corundum (alumina), bismuth dopant on an aluminum site, charge +1, spin 1/2, about C3 symmetry, nucleus: O with 3 Al at 1.84 to 1.98 Å and 1 Bi at 2.08 Å, 2.08 Å from the atom with the most spin, mean of 3 alike
functional: r²SCAN on HSE06 geometries
remark: in a test radical the isotropic part was over 25% off the all-electron value
isotropic hyperfine interaction with the oxygen-17 nucleus: -75.5 MHz
anisotropic ¹⁷O hyperfine coupling constant b (A∥ = a + 2b): -31.3 MHz

the reaction SiH3Cl* → SiH3* + Cl* on Ni/Si-terminated NiSi(111) precovered with 1.9 dmap per nm², 1.54 nm² cell, dmap: 1-dimethylamino-2-propoxide
functional: harmonic transition-state theory on optB88-vdW//rev-vdW-DF2
remark: the same calculation in rev-vdW-DF2 missed its lab check on clean surfaces' barriers; the layer has a lower arrangement that the search missed; the barrier may be too low, as DFT didn't follow the whole path
log₁₀ of the forward rate constant k_f (s⁻¹) at 200 °C: 11.0
log₁₀ of the forward rate constant k_f (s⁻¹) at 300 °C: 11.2
log₁₀ of the forward rate constant k_f (s⁻¹) at 400 °C: 11.4
common logarithm of the rate constant of the back reaction in s⁻¹ per site, at 300 °C and unit coverages: 1.8
log10 of the reactive sticking probability at 300 °C, assuming no blocking by the layer: -0.1

heavily beryllium-doped GaSb (F-43m, 1.1×10²¹ dopant atoms/cm³ on 6.25% of the gallium sites), without spin-orbit coupling, r2SCAN+rVV10 cell size and shape kept as before doping, periodically spaced neutral dopants
functional: LAK on r²SCAN geometries
remark: not checked against measurements
free-hole count per dopant: 1

AlH3(N(CH3)3) adsorbed on Al-terminated Al3Ta(110) precovered with 17.9 Ta per nm², 1.4 nm² cell
functional: rev-vdW-DF2
remark: a bond is so stretched that an adsorbate may be little more than its pieces; an adsorbed state may be short-lived; it may split as it lands
net atoms-in-molecules (AIM) charge of the adsorbate: -0.59 e
ΔWF on adsorption: -0.94 eV
highest harmonic wavenumber of the adsorbate: 3051 cm⁻¹

an O vacancy with added 2 H near the interface of Al2O3 on Al0.25Ga0.75N(0001), 0.8 Å into the amorphous Al2O3 from interface 1, the Ga face, (0001), of Al0.25Ga0.75N against Al2O3
functional: HISS
remark: one site in one model; a nearby site is lower; a lower state of another sort isn't counted; a lower structure may be missing; not checked against measurements
E_bind(2 H) referenced to free atoms, positive for binding, q = +2 for both initial and final states: 4.83 eV
binding energy w.r.t. 2 gas-phase H atoms (positive when bound), mid-gap Fermi level of Al₀.₂₅Ga₀.₇₅N: 4.83 eV

Ta3/Rh(111), lowest-energy structure found, unreacted with the surface
functional: GGA-PBEsol
remark: the same calculation in r2SCAN+rVV10 missed its lab check
cluster binding energy per atom vs. separated adatoms on the surface (positive = bound): -0.28 eV
energy to remove one atom from the cluster as an isolated adatom: -0.40 eV
formation energy per atom with respect to bulk metal: 0.51 eV
E_b = (E_slab + n E_atom − E_cluster/slab)/n: 8.43 eV

adsorbate-free Cu(100), I atom (bonded to 4 Cu of the surface; one of 2 alike) of reacted SiH2I2 (split into SiH2 (on Cu) and 2 × I (on Cu)), adsorbate coverage of 0.99 per nm²
functional: PBEsol ΔSCF on r²SCAN+rVV10 geometries
remark: not checked against measurements; other products may be lower
I 3d5/2 BE shift (after adding the work function of the surface without adsorbates, reference: I attached to Si in SiH₂I₂ vapor): -2.32 eV

near-interface Ga_Al in an a-Al₂O₃/a-InGa₃Zn₂O₈ stack, 2.0 Å into the amorphous Al2O3 from interface 2, at a site bonded to 4 O, Fermi level at the VBM of amorphous InGa3Zn2O8, against α-Ga and fcc Al
functional: HISS
remark: one site in one model; a hybrid's energy for a metal is a doubtful reference; not checked against measurements
defect formation energy in charge state +1: 1.65 eV
defect formation energy in charge state 0: 3.05 eV